[LAK on r2SCAN geometries] non-crystalline In-Ga oxide of metal composition In:Ga = 3:1, O atom (bonded to 3 In; 3.88 Å from the defect) at an O vacancy (charge 0; the missing O was bonded to 4 In; nearest metals In at 1.8 Å, In at 2.2 Å, In at 2.3 Å, In at 2.4 Å and Ga at 3.6 Å) (remark: such values missed their lab check; a learned potential made the glass; the sign means little, as η is near 1): quadrupole coupling C_Q of ¹⁷O = -3.50 MHz
[HSE06 on r2SCAN geometries] am-InGaZnO4, O atom (bonded to 3 Ga; 2.68 Å from the defect) at an O vacancy holding one H (charge -1; as H on metal; the missing O was bonded to 1 In, 2 Ga and 1 Zn; nearest metals Zn at 1.8 Å, Ga at 2.2 Å, Ga at 2.4 Å, In at 2.5 Å and Ga at 2.9 Å) (remark: such values missed their lab check; a learned potential made the glass; it may ionize in a larger cell; metals trap two of the electrons, and in HSE06 such forms are almost never as stable as charge +1; includes a lasting rearrangement of the glass): quadrupole coupling C_Q of ¹⁷O = 5.86 MHz
[LAK on r2SCAN geometries] amorphous In-Ga-Zn-O (In:Ga:Zn = 2:2:1), O atom (bonded to 2 In and 1 Zn; 3.34 Å from the defect) at interstitial H (charge -1; as H on metal; nearest metals In at 1.7 Å, In at 3.1 Å, In at 3.2 Å, Ga at 3.4 Å and Ga at 3.5 Å) (remark: such values missed their lab check; a learned potential made the glass; usually not the lowest form at this charge; includes a lasting rearrangement of the glass): quadrupole coupling C_Q of ¹⁷O = 4.42 MHz
[HSE06 on r2SCAN geometries] amorphous In-Ga-Zn-O (In:Ga:Zn = 10:1:1), O atom (bonded to 2 In and 1 Ga; 2.82 Å from the defect) at an O vacancy holding one H (charge +1; as H on metal; the missing O was bonded to 3 In; nearest metals In at 1.9 Å, In at 2.2 Å, In at 2.8 Å, In at 3.3 Å and In at 3.6 Å) (remark: such values missed their lab check; a learned potential made the glass): quadrupole coupling C_Q of ¹⁷O = 5.34 MHz